Computed values

FE HfO₂(111) (Pca2_1) between V-terminated VN(111) plates with no voltage across them, thickness: 6 cation planes, electrodes: VN (B1) strained to the film, model: abrupt single-domain, P reference: cubic fluorite
functional: PBEsol on r2SCAN+rVV10 geometries
remark: not checked against measurements; the electrode is strained by up to 7.3%; an electrode reconstructed
out-of-plane electric field in the film (negative when opposite to the polarization): 1.0 MV/cm

ferroelectric t-PbTiO₃(001) (P4mm) between (001)-oriented vanadium plates with no voltage across them, monodomain ferroelectric of 17 cation planes with PbO terminations, bcc vanadium epitaxially strained to it, atomically sharp interfaces
functional: RPBE on r2SCAN+rVV10 geometries
remark: not checked against measurements; the electrode is strained by up to 7.9%; carriers spilled into the film in r2SCAN+rVV10, so barriers and fields reflect a pinned band edge, not the interface
out-of-plane electric field in the film (negative when opposite to the polarization): 0.1 MV/cm

tetragonal (P4mm) PbTiO₃(001) sandwiched between RuO₂-terminated SrRuO₃(001) electrodes under short-circuit conditions, abrupt interfaces, cubic-phase perovskite SrRuO₃ strained to match a single-domain, PbO-terminated film of 25 cation planes
functional: PBEsol on r2SCAN+rVV10 geometries
remark: not checked against measurements; carriers spilled into the film in r2SCAN+rVV10, so barriers and fields reflect a pinned band edge, not the interface
out-of-plane electric field in the film (negative when opposite to the polarization): -2.4 MV/cm

a shorted capacitor of wurtzite AlN (0001) between SrO-ended SrIrO3(001) electrodes, 8 cation planes thick, cubic perovskite SrIrO3 strained to fit the film, abrupt single-domain model
functional: TASK on r2SCAN+rVV10 geometries
remark: not checked against measurements; an electrode reconstructed; carriers spilled into the film in r2SCAN+rVV10, so barriers and fields reflect a pinned band edge, not the interface
out-of-plane electric field in the film (negative when opposite to the polarization): -19.5 MV/cm

a shorted capacitor of wurtzite GaN (0001) between N-ended MoN(0001) electrodes, 8 cation planes thick, NiAs-type MoN strained to fit the film, abrupt single-domain model
functional: LDA on r2SCAN+rVV10 geometries
remark: not checked against measurements; an electrode reconstructed; carriers spilled into the film in r2SCAN+rVV10, so barriers and fields reflect a pinned band edge, not the interface
out-of-plane electric field in the film (negative when opposite to the polarization): 11.9 MV/cm

shorted capacitor of monoclinic (P21/c) ZrO2 (001) between Si-ended CoSi2(001) electrodes, 8 cation planes thick, clamped to the polar phase's lattice, twofold axis a along the polar phase's long axis, fluorite-type CoSi2 strained to fit the film, abrupt single-domain model
functional: r2SCAN+rVV10
remark: not checked against measurements
magnitude of the normal component of the electric field within the film: 0.0 MV/cm

shorted metal-ferroelectric-metal structure of Pca2_1 Hf₀.₅Zr₀.₅O₂(111) with W-terminated WN(0001) as top and bottom electrodes, film thickness 6 cation planes, chemically ordered alloy, NiAs-structured WN strained in-plane to match the film, atomically sharp interfaces, single-domain state, P measured from cubic fluorite
functional: PBEsol on r2SCAN+rVV10 geometries
remark: not checked against measurements
out-of-plane electric field in the film (negative when opposite to the polarization): 3.9 MV/cm

ferroelectric t-BaTiO₃(001) (P4mm) between (001)-oriented aluminum plates with no voltage across them, 17 cation planes thick, ending in TiO2, fcc Al strained to fit the film, abrupt single-domain model
functional: PBEsol on r2SCAN+rVV10 geometries
remark: not checked against measurements; carriers spilled into the film in r2SCAN+rVV10, so barriers and fields reflect a pinned band edge, not the interface
out-of-plane electric field in the film (negative when opposite to the polarization): 0.0 MV/cm